Simulation summary

1. CuNbOCl4 (P4/n): r²SCAN+rVV10 net moment 0.00 μB per atom
2. orthorhombic BaCuAg intermetallic (No. 51): r2SCAN meta-GGA net moment 0.00 μB per atom